{"formula": "Cl on O's site in amorphous In-Ga oxide (In:Ga = 3:1)", "case": "at an O site originally bonded to In at 2.06 Å, In at 2.07 Å, In at 2.10 Å, Fermi level at the conduction band minimum, against ½Cl2 and ½O2", "xc": "r²SCAN", "remark": "a learned potential made the glass; not checked against measurements; one site in one model", "formation energy (charge +1) [eV]": 1.17}